DFT results

* β-InSe (P63/mmc): DFT (LDA) lowest optical phonon at the zone centre (negative if imaginary) 18.21 cm⁻¹
* P2Rh2Y (P4/nmm, no. 129): SevenNet-l3i5 (machine-learned potential) lowest optical phonon at the zone centre (negative if imaginary) 63.84 cm⁻¹
* Pd4In3 (R-3): PET-OMAD-S (machine-learned potential) lowest optical phonon at the zone centre (negative if imaginary) 42.67 cm⁻¹
* Ag4Al5Ni (P3m1, no. 156): EAM (force field) (remark: doubtful: it relaxed to a cell whose proportions differ from the given one's by over 8%) lowest optical phonon at the zone centre (negative if imaginary) 22.70 cm⁻¹
* As2CaMgRb2 (P-4m2, no. 115): PET-OMat-S+D3(BJ) (machine-learned potential) lowest optical phonon at the zone centre (negative if imaginary) 64.71 cm⁻¹
* ILaNb2NiO7 (P4/mmm, no. 123): MACE-MPA-0 (machine-learned potential) lowest optical phonon at the zone centre (negative if imaginary) -57.74 cm⁻¹
* Au2Lu (P6/mmm, no. 191), +3.6% uniaxial strain along [0001]: DFT-r2SCAN lowest optical phonon at the zone centre (negative if imaginary) 42.14 cm⁻¹
* CuIrN4 (Cmmm, no. 65): HISS lowest optical phonon at the zone centre (negative if imaginary) -280.9 cm⁻¹
* Ba4YBiO8 (Cmmm): SevenNet-0 (machine-learned potential) lowest optical phonon at the zone centre (negative if imaginary) -81.46 cm⁻¹
* Al4CaN8SrZn4 (P1, no. 1): SevenNet-0 (machine-learned potential) lowest optical phonon at the zone centre (negative if imaginary) 85.69 cm⁻¹
* CuNi2Sb (P4/mmm, no. 123): DFT-PBEsol lowest optical phonon at the zone centre (negative if imaginary) 135.0 cm⁻¹
* AgSb2U (P4/nmm, no. 129): PET-OMat-S (machine-learned potential) lowest optical phonon at the zone centre (negative if imaginary) 50.74 cm⁻¹
* Al2InN2Sb (P3m1, no. 156): PET-OMAD-S (machine-learned potential) lowest optical phonon at the zone centre (negative if imaginary) 27.72 cm⁻¹
* AgAuPt6Zn4 (I4/mmm, no. 139): PET-OMat-S (machine-learned potential) lowest optical phonon at the zone centre (negative if imaginary) 53.78 cm⁻¹
* Ni3Co2 (Cmmm): DFT-PBEsol lowest optical phonon at the zone centre (negative if imaginary) 29.91 cm⁻¹
* Cs3H4LiPd2 (Amm2, no. 38): PET-MAD-S 1.6+D3(BJ) (machine-learned potential) lowest optical phonon at the zone centre (negative if imaginary) -195.2 cm⁻¹